DFT results

| Compound | Space group | Functional | Highest phonon at Γ with LO-TO splitting [cm⁻¹] |
|---|---|---|---|
| ZnCo2O4 (zinc cobalt oxide) | Fd-3m | revPBE+D3 | 692 |